Calculated properties

formula  space group  method  remark  magnetic moment per atom [μB per atom]
layered perovskite strontium orthotitanate  -  DFT (PBE)  -  0.00
Si2O3(SO4)  C2  r2SCAN0  -  0.00
RbZn2AlAs3  P42/mmc  r2SCAN+rVV10  -  0.00
BaCuScTe3  Cmcm  DFT (PBE)  -  0.00
Cs3NaLiF5  I4mm  r2SCAN0  -  0.00
CrTiO3  Ibca  r2SCAN+U+rVV10  -  0.80
Li4TiS4  P42/nmc  r2SCAN+rVV10  -  0.00
MgFe3O6  R3  r2SCAN meta-GGA  -  0.40
LiFeF4  P-1  r2SCAN meta-GGA  -  0.28
AgInI4  I-4  r2SCAN meta-GGA  -  0.00
chromium antimonate  Cmmm  r2SCAN+U  -  0.00
Na2LaGdTe4  P2/m  r2SCAN+rVV10  -  0.00
sodium vanadyl phosphate  Cc  r2SCAN meta-GGA  -  0.00
Ca6HgPoO2  Fm-3m  r2SCAN meta-GGA  -  0.00
Lu2TaC2  P-3m1  r2SCAN+rVV10  -  0.00
layered perovskite distrontium ruthenate  I4/mmm  r2SCAN meta-GGA  the magnetic order is undecided  0.29